First-principles data

DFT-r2SCAN run on a-Ga-Zn-O (cation ratio Ga:Zn = 1:2), Zn atom (bonded to 4 O; 3.33 Å from the defect) at an O vacancy (charge 0; the missing O was bonded to 1 Ga and 2 Zn; nearest metals Ga at 1.5 Å, Zn at 1.5 Å, Zn at 1.9 Å, Ga at 3.0 Å and Zn at 3.3 Å) (remark: such values missed their lab check; a learned potential made the glass) finished: ⁶⁷Zn NMR quadrupolar coupling parameter C_Q = 14.1 MHz, quadrupolar asymmetry = 0.23
transition-state theory with Eckart tunneling on PW6B95-D3(BJ)//ωB97X-D3(BJ) (ωB97X-V for some structures) run on gas-phase oxidative addition Ru(cymene) + HF → RuH(cymene)F, cymene: p-cymene (remark: the same calculation in ωB97M-V missed its lab check on rates; needs a change of spin, so may be far slower; may be far slower at low pressure) finished: log10(k_∞/cm³ molecule⁻¹ s⁻¹) at 100 °C on the triplet surface = -16.3, log10(k_∞/cm³ molecule⁻¹ s⁻¹) at 200 °C on the triplet surface = -15.5, log10(k_∞/cm³ molecule⁻¹ s⁻¹) at 300 °C on the triplet surface = -15.0, log10(k_∞/cm³ molecule⁻¹ s⁻¹) at 400 °C on the triplet surface = -14.6
r2SCAN+rVV10//rev-vdW-DF2 run on reaction ZrHCl3* → ZrCl3* + H* on Al-terminated D023-ZrAl3(110) (remark: this method puts whole depositions too far uphill) finished: reaction energy at infinite separation of the adsorbed species = 0.60 eV
HSE06-D3(BJ)//r2SCAN+rVV10 with a ωB97M-V cluster correction run on (101) face of α-cristobalite (SiO2) bearing 4.9 single silanols (≡Si–OH) per square nanometre, reaction O-Si(OEt)3* + NH2 → O-Si(OEt)2(OCHMe)* + NH3 (hydrogen abstraction by a radical; following O-H* + Si(OEt)4 → O-Si(OEt)3* + EtOH; the grafted Si is bonded to one O of the surface), 1.63 nm² cell (remark: not checked against measurements; depends by tenths of an eV on whether the radical is hydrogen-bonded; depends on whether the radical takes a hydrogen bond) finished: E(TS) − E(adsorbed reactants) = 0.43 eV, transition-state energy relative to the separated reactants = 0.29 eV, E_a,rev (from adsorbed products) = 0.99 eV, effective barrier with desorption included (largest climb from any state to a later one along the reaction path) = 0.43 eV
r2SCAN+rVV10 run on fivefold site on the (01-12) surface of GaF3, ligand transfer F* + AlH(CH3)2 → H* + AlF(CH3)2, which hands H to a top Ga atom (originally bonded to 5 F), 2.01 nm² cell (remark: the saddle covers only a later part of the step; the saddle may be that of another motion) finished: H-Ga separation at the saddle point (bond formed in the reaction) = 1.53 angstrom, Al-F separation at the saddle point (bond formed in the reaction) = 2.62 angstrom, interatomic Al-H distance in the activated complex (bond cleaved by the reaction) = 3.29 angstrom, interatomic F-Ga distance in the activated complex (bond cleaved by the reaction) = 2.03 angstrom, lower bound for the TS imaginary mode (magnitude) = 53 1/cm
harmonic transition-state theory on RPBE//rev-vdW-DF2 run on the reaction HCOOH* → CHOH* + O* on Ir(111) precovered with 3.1 acac per nm², 1.61 nm² cell, acac: acetylacetonate (remark: the layer rearranges into a lower form than its reference; the layer has a lower arrangement that the search missed; counts from the reactant's rearranged layer; the top may be too high, as its layer is in a higher form than the reactant's; the search may have missed a lower arrangement of the layer) finished: log10 of the forward rate constant in s⁻¹ at 200 °C = -21.7, log10 of the forward rate constant in s⁻¹ at 300 °C = -16.1, log10 of the forward rate constant in s⁻¹ at 400 °C = -12.2, 300 °C reverse rate constant per site at unit coverages, log10(k/s⁻¹) = 5.9
DFT-HSE06 run on YAG (Y3Al5O12), rhodium-for-yttrium substitution finished: d_min(Rh–O), q = -1 = 2.33 angstrom, displacement of Rh from the lattice site in charge state -1 = 0.09 angstrom, d_min(Rh–O), q = -2 = 2.05 angstrom, displacement of Rh from the lattice site in charge state -2 = 1.05 angstrom
BEEF-vdW on rev-vdW-DF2 geometries run on ZrO2(-111) (monoclinic, clean surface), ordered monolayer of the thiol C4H10S (R-SH → RS* + H*, R = butyl, H* on a surface anion) (remark: not checked against measurements; a small difference, which magnifies errors; at one density or more, protons moved, so the layer isn't quite the equation's product) finished: reaction energy ΔE_r per molecule inserted into the monolayer (from 2.25 to 4.51 molecules/nm², negative if downhill) = -0.7 eV
HSE06 on r2SCAN+rVV10 geometries run on 2H-MoTe2 (space group P63/mmc) with Sb replacing 2.08% of the Te atoms (5.4×10²⁰ cm⁻³), bulk layered crystal, periodic array of neutral dopants, at the undoped r2SCAN+rVV10 lattice, no spin-orbit coupling (remark: not checked against measurements) finished: energy of the K conduction valley above the CBM, undoped host = 0.176 eV, doping-induced change in the separation of the K conduction valley from the CB minimum = 0.001 eV, depth of the valence valley at K below the valence band edge in the undoped host = 0.052 eV, change on doping of the energy by which the K valence valley sits below E_V = 0.053 eV
DFT-r2SCAN run on a-Ga-Zn-O (cation ratio Ga:Zn = 1:1), O atom (neighbours Ga at 1.83 Å (which has 4 O), Zn at 1.96 Å (4 O), Zn at 2.10 Å (5 O), Zn at 2.19 Å (3 O); 2.8 Å from the defect) at interstitial H (charge -1; as H on metal; nearest metals Zn at 1.6 Å, Zn at 1.6 Å, Ga at 2.7 Å, Ga at 3.0 Å and Ga at 3.4 Å) (remark: such values missed their lab check; a learned potential made the glass; usually not the lowest form at this charge; includes a lasting rearrangement of the glass) finished: ¹⁷O C_Q = 2.47 MHz, quadrupolar asymmetry = 0.61
DFT-r2SCAN run on amorphous In-Zn oxide (In:Zn = 2:1), Zn atom (bonded to 4 O; 3.81 Å from the defect) at interstitial H (charge -1; as H on metal; nearest metals In at 1.8 Å, In at 1.9 Å, In at 3.0 Å, In at 3.4 Å and Zn at 3.7 Å) (remark: not checked against measurements; a learned potential made the glass; usually not the lowest form at this charge; includes a lasting rearrangement of the glass; without the cell's charged background, about 0.2 eV higher per unit of positive charge; with the core hole its sign may differ) finished: initial-state Zn 1s core-level binding energy shift relative to the Zn average in the defect-free film = 0.21 eV, initial-state ΔBE(Zn 1s) vs. the same atom without the defect = 0.31 eV
DFT-PBEsol run on cubic Y2O3 (space group Ia-3), interstitial Pt, in the lowest form on its migration path (remark: not checked against measurements) finished: lowest eigenvalue of the elastic dipole tensor in charge state 0 (positive for lattice expansion) = 14.5 eV, intermediate principal elastic dipole component, charge 0 (sign convention: positive = expansive) = 19.6 eV, elastic dipole tensor, max. principal value (q = 0, > 0 for expansion) = 23.3 eV
RPBE on rescaled r2SCAN geometries run on Mo3Al intermetallic (space group Pm-3n), argon trapped by the molybdenum vacancy, Ar next to 6 Mo and 4 Al (remark: not checked against measurements) finished: ZPE-uncorrected E_bind(Ar_i–vacancy) with attraction taken as positive = 6.30 eV, E_b(Ar–vacancy) for interstitial Ar (positive = bound, incl. r²SCAN ZPE) = 6.33 eV
r2SCAN+rVV10 run on tetragonal SrTiO3(001) with a TiO2 top layer, initially bare, after 5.0 HCl per nm² are adsorbed, 1.21 nm² cell (remark: a rebuilt layer, which a real surface needn't reach; from a provisional projection) finished: mean ICOHP of the intact back bonds to Sr, Ti before the modification (surface O bonded to 1 H of the added atoms) = -2.66 eV, mean ICOHP of the intact back bonds to Sr, Ti after the modification (surface O bonded to 1 H of the added atoms) = -1.53 eV
DFT-HSE06 run on amorphous In3GaZn2O8 capped with amorphous HfO2, O atom (bonded to 1 H at 0.98 Å and 2 Hf at 2.22 to 2.32 Å; bonded to the added H; 5.7 Å into the amorphous HfO2 from the interface) at interstitial H (charge +1; 5.6 Å into the amorphous HfO2 from the interface) in a stack (remark: one small model of the interface) finished: net charge on O from ground-state IAO population analysis = -0.79 e
r2SCAN on HSE06 geometries run on indium phosphide InP, complex formed by a missing phosphorus atom and a silicon-for-indium substitution, charge +1, spin 1/2, about Cs symmetry, nucleus: In with 4 P at 2.54 to 2.61 Å, 4.03 Å from the atom with the most spin, mean of 2 alike finished: atomic spin population (Voronoi partitioning) = 0.028 electrons